Q: What does HSEsol give for Hf2H4SeS3 (Cm) (remark: doubtful: it includes the strain energy of another functional's geometry)?
A: The energy relative to the composition-weighted average of HfH2Se2 and HfH2S2 in their C2/m forms is 0.804 meV atom⁻¹.